Simulation summary

formula  symmetry  functional  remark  magnetic moment [μB/atom]
NiTe2O5  C2/c  r²SCAN+U  -  0.00
zinc-blende HgSe  F-43m  r2SCAN  -  0.00
C2Cl2Zr3  P-3m1  PBEsol  -  0.00
NaSe2Zr  R-3m  r2SCAN  -  0.00
IrLaSi3  I4mm  r2SCAN  -  0.00
AlAsSeZn  P3m1  r2SCAN  -  0.00
HfTeTi  P4/nmm  r²SCAN+D4  the magnetic order is undecided  0.00
ordered In0.25Al0.75Sb  P-43m  r²SCAN+rVV10  -  0.00
Au3GdO6  C2/m  r2SCAN  the magnetic order is undecided  0.70
Rb2LiFeF6  Fm-3m  r2SCAN  -  0.00
AlTa8IO25  I-4  HSE06  -  0.00
In7O12Sn  Pa-3  r2SCAN  -  0.00
AuCdGe8O42Si3Tb11  C2/m  r2SCAN  4f moments left out  0.00
Mg2HfRh2Ag  P4/mmm  PBEsol  -  0.00
C4Na5S2  Immm  r2SCAN  -  0.00
Al5O6(NO2)(OH)2  P-1  r²SCAN+rVV10  -  0.00
Mg6Pd3Sn  P-3m1  r2SCAN  -  0.00
anatase-type tin dioxide  I41/amd  HSE06  -  0.00
gallium selenide (GaSe)  P-3m1  vdW-DF-cx  -  0.00
AlSi2As  R3m  r2SCAN  -  0.00
Cu2Li2LuTe4  P-3m1  optB86b-vdW  -  0.00
Be15LiPd2  P-6m2  r2SCAN  -  0.00
Mn2O6Ti  Cm  r²SCAN+U  the magnetic order is undecided  0.44
NbS3Tl  Pnma  r²SCAN+rVV10  -  0.00
BiSbSe3  Pnma  HSE06+D3  -  0.00
NiO36Si2Sr18Ti6  Fmmm  r2SCAN  -  0.00
Li6BP(PO4)2  Imm2  r²SCAN+rVV10  -  0.00
ordered SnAs0.25P0.75  R-3  r²SCAN+rVV10  -  0.00
LaScP2O2N4  C2/c  HSE06  -  0.00
Sb3Se2  C2/m  r²SCAN+rVV10  -  0.00
Ru4Si3Zn  R-3m  r2SCAN  -  0.00